We ran DFT (r2SCAN) on the (100) surface plane of ordered Mn2Ga0.5Al2.5 [No. 12] (17.7 Å film) and found that its electronic DOS in a window of about ±0.2 eV centered on the Fermi energy is 0.453 states/eV per atom, its spin polarization near the Fermi level is -27.99 % and its max. atomic spin moment m_s is 4.046 μ_B.

When the (110) surface plane of MoNiCu2 [No. 99] (9.1 Å film) is calculated with DFT (r2SCAN), the ⟨d_NN⟩ is 2.471 Å, the film thickness measured between the outermost atomic centers is 7.240 Å and the minimum nearest-neighbour distance is 2.429 Å.

When perovskite GdNiO3 [No. 62] is calculated with PBEsol+DMFT (remark: 4f levels left out), the calculated energy band gap is 0.00 eV.

When ScZrTaO6 [No. 102] is calculated with DFT-PBEsol, the mean atomic volume is 12.1 Å³ per atom.

When In4SnTe5 [No. 139] is calculated with DFT-PBEsol, the electronic DOS in a window of about ±0.2 eV centered on the Fermi energy is 0.488 states/eV per atom.

When Ta6WC7 [P-1] is calculated with DFT (r2SCAN), the electronic DOS in a window of about ±0.4 eV centered on the Fermi energy is 0.329 states/eV per atom.

We ran hybrid DFT (HSE06) on substitutional mercury on the zinc site in SrZn2O3 [No. 71] (1 in 18) and found that its calculated largest gap near E_F is 2.575 eV and its calculated HOMO-LUMO energy gap ΔE_HL is 2.575 eV.

We ran MACE-MPA-0 (machine-learned potential) on Y4ScCu5 [No. 123] and found that its lowest zone-center optical phonon frequency (negative if imaginary) is 47.67 cm-1.